Calculated properties

tetragonal Pd12In3Sn (space group P4/mmm) was studied in SevenNet-l3i5 (machine-learned potential) (remark: without LO-TO splitting), where its highest optical phonon frequency at Γ equals 178 cm^-1. Within PET-MAD-S 1.6 (machine-learned potential), monoclinic SrWF6 (space group C2/m) (remark: doubtful: it relaxed to a cell whose proportions differ from the given one's by over 8%; without LO-TO splitting) is found to have a highest optical phonon frequency at Γ of 693 cm^-1. rhombohedral Na2PdI6 (space group R-3) was studied in rev-vdW-DF2 (remark: without LO-TO splitting), where its highest optical phonon frequency at Γ equals 192 cm^-1. orthorhombic K2LiAs (space group Cmcm) was studied in DFT-r2SCAN (remark: without LO-TO splitting), where its highest optical phonon frequency at Γ equals 496 cm^-1. Within GFN1-xTB (tight binding), tetragonal Al3PAs2 (space group I-4m2) (cell parameters taken from Ga3PAs2) (remark: without LO-TO splitting) is found to have a highest optical phonon frequency at Γ of 355 cm^-1. Within optB88-vdW, cubic PdTe (space group Fm-3m) (+1.5% (001) biaxial strain, out-of-plane dimension fixed) (remark: without LO-TO splitting) is found to have a highest optical phonon frequency at Γ of 134 cm^-1. montroydite (HgO) (space group Pnma) (uniaxially strained by +1.5% along [100], zero transverse strain) was studied in r2SCAN+D3(BJ) (remark: without LO-TO splitting), where its highest optical phonon frequency at Γ equals 584 cm^-1. Within DFT-PBEsol, trigonal ScInSe2 (space group P-3m1) (remark: without LO-TO splitting) is found to have a highest optical phonon frequency at Γ of 274 cm^-1.